Computed values

Crystal & Symmetry & Case & Method & Remark & Result & lab value \\
\hline
Bi₃SbTe₆ & Pm, monoclinic & nanosheet, 1 monolayer & PBEsol+D3(BJ) & - & electron affinity 4.46 eV & - \\
Cu₃Sn & P6₃/mmc, hexagonal & (0001) surface, 8.5 Å thick layer & BLYP & - & DOS near E_F (about ±0.2 eV) 0.302 states/eV per atom & - \\
CdHgZn₂S₄ & P3m1, trigonal & (112̄0) surface, 10.0 Å thick layer & vdW-DF-cx & doubtful: it includes the strain energy of another functional's geometry & surface formation energy 0.52 J/m^2 & - \\
L12-ordered CoPd₃ & - & - & DFT-PBE & - & lattice constant a 3.863 Å; mass density 10.89 g/cm³; average distance from each atom to its closest neighbor 2.732 Å; shortest interatomic distance 2.732 Å & - \\
Al2In2P2AsSb & Pmm2 & - & DFT-PBEsol & - & average volume per atom 25.4 Å3/atom & - \\
Ga2AlSb3 & Imm2 & - & PBE0@PBE & - & calculated E_g (direct) 1.784 eV & - \\
SnGeO4 & Cmmm & (010) surface, 13.1 Å film & DFT-PBEsol & - & ionization potential 7.47 eV & - \\
ZrMoN₂ & P6̄m2, hexagonal & neutral point defect Zr_Mo, 36-atom supercell & DFT-PBEsol & - & mean outward displacement of first-shell atoms from the defect site 0.070 Å; maximum atomic displacement in the host lattice 0.071 Å & - \\
CdHgBr4 & P-4m2 & Ag substituting for Cd, under +2% of biaxial strain in the (001) plane, 1 in 4 & DFT-PBE & doubtful: the moment doesn't fit the electron count, so bands are partly filled on this k-mesh & net spin magnetic moment per cell 0.879 μB; largest local spin magnetic moment μ_spin 0.156 μB & - \\
BaSi (barium monosilicide) & Cmcm, orthorhombic & (100) surface, 7.4 Å thick layer & DFT-r2SCAN & - & average distance from each atom to its closest neighbor 2.919 Å; film thickness measured between the outermost atomic centers 4.928 Å; shortest interatomic distance 2.434 Å & - \\
CsI₃ (cesium triiodide) & Pnma, orthorhombic & (001) surface, 15.7 Å thick layer & DFT-r2SCAN & - & average distance from each atom to its closest neighbor 3.154 Å; film thickness measured between the outermost atomic centers 15.21 Å; shortest interatomic distance 2.827 Å & - \\
TiCd & P4/nmm, tetragonal & (100) surface, 8.6 Å thick layer & DFT-PBE & - & work function Φ 3.36 eV & - \\
TcO₂ (technetium dioxide) & P2₁/c, monoclinic & (010) surface, 9.5 Å thick layer & revPBE & - & work function Φ 5.47 eV & - \\
HfO2 & P42/nmc & (100) surface, 3.6 Å film & HSE06@PBE & - & calculated E_g (direct) 5.696 eV & bulk HfO2 (phase not stated): smallest direct gap 5.9 eV \\
Fe₂Co & Fmmm, orthorhombic & (010) surface, 9.9 Å thick layer & RPBE & doubtful: it includes the strain energy of another functional's geometry & surface formation energy 2.28 J/m^2 & - \\
RbSn₂AsBr₂ & P6̄m2, hexagonal & point defect Se_Br, 1-in-8 replacement & DFT-PBE & doubtful & substitution energy E_sub 1.03 eV & - \\
tetrataenite (NiFe) & - & (110) surface, 7.1 Å thick layer & DFT-PBE & - & surface formation energy 2.37 J/m^2 & - \\
Ti₄NbN₅ & R3̄m, rhombohedral & neutral point defect V_N (site 1 of 3), 40-atom supercell & DFT-r2SCAN & - & DOS near E_F (about ±0.4 eV) 0.408 states/eV per atom & - \\
Ta₃W₄ & R3, rhombohedral & - & optB88-vdW & - & DOS near E_F (about ±0.4 eV) 0.568 states/eV per atom & - \\
wurtzite aluminum nitride & P6₃mc, hexagonal & neutral point defect Hᵢ, 36-atom supercell & DFT-PBE & - & calculated largest eigenvalue gap in the neighborhood of the Fermi level 2.162 eV; calculated ε(lowest unoccupied) − ε(highest occupied) 0.892 eV & undoped AlN (P63mc): band gap 6.28 eV \\
monoclinic GaAlO₃ & C2/m, monoclinic & (001) surface, 16.7 Å thick layer & HSE06@PBE & - & ionization potential 8.01 eV & - \\
MgO (magnesium oxide) & Fm3̄m, cubic & - & HSEsol & - & calculated energy band gap 6.07 eV & band gap 7.83 eV \\
Ga₂PAs & R3m, rhombohedral & (112̄0) surface, 9.7 Å thick layer & DFT-PBE & doubtful: it includes the strain energy of another functional's geometry & surface formation energy 0.65 J/m^2 & - \\
ZrTiSi₄ & Amm2, orthorhombic & (010) surface, 9.0 Å thick layer & revPBE & - & DOS near E_F (about ±0.2 eV) 0.491 states/eV per atom & - \\
Pb4Zr2HfTiO12 & Amm2 & - & DFT-PBEsol & - & average volume per atom 13.8 Å3/atom & - \\
Fe₂CoPd & P4/mmm, tetragonal & - & DFT-PBE & - & formation energy from the elements -0.05 eV per atom & - \\
Ni₂Cu₃ & C2/m, monoclinic & (001) surface, 15.9 Å thick layer & DFT-PBEsol & - & work function Φ 4.82 eV & - \\
Mg₂Si₂As₃P & C2, monoclinic & - & DFT-PBEsol & - & incompressibility 65 GPa & - \\
InBi & - & (110) film, about 10 Å thick, with P for the outermost Bi & PW91 & - & ionization potential 4.66 eV & - \\
Zr3CN & R-3 & - & DFT-PBE & doubtful: it includes the strain energy of another functional's geometry & formation energy from the elements -1.15 eV per atom & - \\
CSi3 & P3m1 & (11-20) surface, 5.1 Å film & PW91 & - & work function Φ 5.22 eV & - \\
Cu₂O (cuprous oxide) & Pn3̄m, cubic & (111) surface, 4.9 Å thick layer & PET-OMat-S+D3(BJ) (machine-learned potential) & - & surface formation energy 1.19 J/m^2 & - \\